{"compound": "InNbSSe", "space_group": "P3m1, No. 156", "method": "r2SCAN meta-GGA", "elastic constant (C13) [GPa]": 7.5, "elastic constant (C33) [GPa]": 105, "elastic constant (C14) [GPa]": -0.4}
{"compound": "CdBiSb", "space_group": "P1", "method": "r2SCAN+rVV10", "elastic constant (C55) [GPa]": 13.2, "elastic constant (C14) [GPa]": 1.5, "elastic constant (C15) [GPa]": 11.7}
{"compound": "HfCo2Pd", "space_group": "P4/mmm", "method": "r2SCAN meta-GGA", "elastic constant (C66) [GPa]": 75.1}
{"compound": "MnV5", "space_group": "Cmmm, No. 65", "method": "r2SCAN meta-GGA", "elastic constant (C44) [GPa]": 30.2, "elastic constant (C55) [GPa]": 33.5}
{"compound": "YVO3", "space_group": "P21/c", "method": "r2SCAN+U", "elastic constant (C11) [GPa]": 333, "elastic constant (C12) [GPa]": 116, "elastic constant (C13) [GPa]": 137, "elastic constant (C22) [GPa]": 297, "elastic constant (C23) [GPa]": 163, "elastic constant (C33) [GPa]": 339}
{"compound": "O19Os4Sr7", "space_group": "C2/m, No. 12", "method": "r2SCAN meta-GGA", "elastic constant (C15) [GPa]": -0.4, "elastic constant (C25) [GPa]": -1.4}
{"compound": "Fe5Al", "space_group": "Cmmm", "method": "r2SCAN meta-GGA", "remark": "elastically unstable", "elastic constant (C66) [GPa]": -15.8}
{"compound": "Y2Ni3AgSn4", "space_group": "P-4m2", "method": "r2SCAN meta-GGA", "elastic constant (C44) [GPa]": 19.0}